BaZnO2 in P3121, (10-10) surface, ending in Ba over O, from the bulk band edges / DFT-r2SCAN / ionisation energy: 3.2 eV
CuSeO4·5H2O in #2, (01-1) surface plane, outermost layer O (out of O2H), subsurface H, OH, OH (out of O2H) and OH, from the bulk band edges / DFT-HSE06 / ionisation energy: 8.3 eV
Ba3PN in #194, (0001) surface plane, outermost layer a half-occupied layer of N, subsurface Ba3P, from the bulk band edges / DFT-HSE06 / ionisation energy: 3.6 eV
BaPdWO6 in P312, (11-22) surface, ending in O over 2 O, from the bulk band edges / DFT-r2SCAN / ionisation energy: 6.5 eV